compound & symmetry & case & functional & vacuum work function [eV] \\
\hline
Ni2ScSb & P63/mmc & (10-10)-oriented surface, 10.9-Å-thick slab & HSE & 3.42 \\